Computed values

When a C vacancy (V_{C}) in C10H6N2O4 (No. 2) (Wyckoff 2i, x = 0.06, y = 0.34, z = 0.18, at equilibrium with the decomposition phases) is calculated with r2SCAN+rVV10 with HSE06 band edges, the formation energy with Fermi level in mid gap is 0.09 eV.
When O on the Sn site (O_{Sn}) in antiperovskite Ca3OSn (No. 221) (under the most favorable growth conditions for the defect) is calculated with r2SCAN with HSE06 band edges (remark: further charges may be stable), the formation energy with Fermi level in mid gap is 3.23 eV.